Calculated properties

Within rev-vdW-DF2, Ta(CH3O)5* dissociation into Ta(CH3O)4* + CH3O* on the nitrogen-terminated (10-11) surface of ε-TaN (remark: this method puts whole depositions too far uphill) is found to have a ΔE_rxn (species adsorbed separately) of -1.35 eV.